DFT results

crystal & symmetry & method & result \\
\hline
KCe(NH₂)₄ & C2/c & DFT (r2SCAN) & electron effective mass for density of states calculations 0.45 m0; electron effective density of states (Nc) at 300 K 7.6e+18 per cm³; splitting between the lowest CB and the next like-spin CB 0.44 eV; separation between the spin-up and spin-down conduction band minima 0.02 eV; DOS effective mass m*_DOS (holes) 18 m0; valence-band effective DOS at 300 K 1.9e+21 per cm³ \\
RaGdFe₂O₅ & P4/mmm & r2SCAN+U & electron effective mass for density of states calculations 7.8 m0; electron effective density of states (Nc) at 300 K 5.5e+20 per cm³; splitting between the lowest CB and the next like-spin CB 0.57 eV; hole effective mass 1.6 m0; DOS effective mass m*_DOS (holes) 5.6 m0; valence-band effective DOS at 300 K 3.3e+20 per cm³ \\